A 2D form of digallium pentatelluride (Ga2Te5) in C2/m (2 layers thick) was studied in r²SCAN+D3(BJ), where its cleavage energy E_cl equals 0.32 J/m^2.
A neutral Hf-site vacancy (VHf) (site 2 of 3) in Hf3ZrS4Se4 in P2/m (24-atom supercell, referenced to the pure elements) was studied in r²SCAN+D3(BJ), where its formation energy equals 7.30 eV.
The (11-20) surface of Ga3AlP3Sb in R3m (t_film = 9.9 Å) was studied in DFT-HSE06, where its theoretical band gap equals 1.10 eV.
HfPtSe3Te in C2/m was studied in r²SCAN+D3(BJ), where its formation enthalpy equals -0.84 eV/atom.
The (100) surface of CaTl2Br4 in C2/m (t_film = 12.2 Å) was studied in DFT-HSE06, where its mean NN distance equals 2.985 Å, its separation of the film's two opposite outermost atomic planes equals 10.36 Å and its minimum distance between any two atoms equals 2.871 Å.
Within MACE-MPA-0 (machine-learned potential), a neutral S-site vacancy (VS) in KNa2PO3S in Cm (32-atom supercell, referenced to the pure elements) is found to have a formation energy of 2.81 eV.
Within r²SCAN+D3(BJ)-ATM+SOC, the (11-20) surface of LuTeH in P-6m2 (t_film = 3.9 Å) is found to have a theoretical band gap of 0.84 eV.
Cd at the Al position (CdAl) (site 1 of 2) in InGa3Al2P6 in Pmm2 (1 in every 4 substituted) was studied in DFT-r2SCAN, where its unit-cell parameter a equals 3.913 Å, its lattice constant b equals 3.909 Å, its length of lattice vector c equals 16.88 Å, its mean dopant-site bond length (CN = 4) equals 2.530 Å and its ΔV/V (per-atom volumes) equals 1.682 %.
Mg2Rh2Zn in P4/mbm was studied in HSE12s, where its theoretical band gap equals 0.00 eV.
Within DFT-r2SCAN, vanadium at the Nb position (site 1 of 2) in monoclinic Nb6C5 in C2/m (1 in every 18 substituted) is found to have a unit-cell parameter a of 5.481 Å, a lattice constant b of 9.437 Å, a length of lattice vector c of 5.469 Å, a mean dopant-site bond length (CN = 5) of 2.139 Å and a ΔV/V (per-atom volumes) of -0.987 %.
Within DFT-HSE06, Sr at the Y position (SrY) (next to 12 Ni and 4 Y) in Y3Ni8Ag in R3m (1 in every 9 substituted) is found to have a density of states N(E) averaged over approximately E_F ± 0.4 eV of 0.511 states/eV per atom.
Zr3TaS8 in R-3m was studied in BEEF-vdW, where its density of states N(E) averaged over approximately E_F ± 0.4 eV equals 0.323 states/eV per atom.
InAl2PSb2 in Cm was studied in DFT-HSE06, where its atomic volume equals 28.0 Å^3/atom.
Within DFT-r2SCAN, a neutral Fe-on-Pd antisite (next to 4 Fe, 3 Ni, 3 Pd and 2 Pt) in Fe3PtPd3Ni5 in Pm (24-atom cell, from the pure elements) is found to have a formation energy of 0.09 eV.
Within DFT-PBEsol, the (100) surface of ordered Mg0.75Zn0.25O in P4/nmm (t_film = 4.5 Å) is found to have a surface energy of 2.25 J/m^2.
Within PBEsol+DMFT, Rh at the Sn position (RhSn) (6-fold site) in Pt2Sn3 in P63/mmc (x_Rh = 5.56%) is found to have a largest long-lived d-shell local moment in the paramagnetic state of 0.194 μ_B and a largest instantaneous d-shell magnetic moment of 1.231 μ_B.
A neutral H interstitial in Mg4Pt2Ag in R-3m (28-atom cell, from the pure elements) was studied in vdW-DF2 (remark: doubtful: it includes the strain energy of another functional's geometry), where its formation energy equals 0.27 eV.
Within HSEsol, the (11-20) surface of Hf2CSe in P63/mmc (5.1 Å film) is found to have a work function of 3.73 eV.
The (0001) surface of cesium hexachlorocerate(IV) (Cs2CeCl6) in P-3m1 (t_film = 18.0 Å) was studied in PBEsol+U, where its ionization energy equals 6.93 eV.
Within HISS, a 2D form of La2GeI2 in P-3m1 (2 layers thick) is found to have an ionization energy of 5.34 eV.
Within MS-B86bl, Nb6SnGeC2 in Amm2 is found to have a density of states N(E) averaged over approximately E_F ± 0.4 eV of 0.486 states/eV per atom and an energy relative to the composition-weighted average of Nb3SnC and Nb3GeC in their Cmcm forms of 9.968 meV/atom.
Within HSE12s, the (110) surface of Ra2TlTaO6 in Fm-3m (t_film = 9.0 Å) is found to have an ionization energy of 6.55 eV.
Within r²SCAN+D3(BJ), ZrTiNi4Te6 in Pm is found to have a ρ of 6.879 g/cm3, a mean NN distance of 2.541 Å, a unit-cell parameter a of 7.309 Å, a lattice constant b of 3.845 Å, a length of lattice vector c of 10.15 Å and a β (conventional cell) of 105.4 °.
Neutral antisite Te on the Sn sublattice (TeSn) in Tl2MnSnTe4 in I-42m (32-atom supercell, referenced to the pure elements) was studied in DFT (LDA) (remark: not the ground state; doubtful: it includes the strain energy of another functional's geometry), where its formation energy equals 1.31 eV.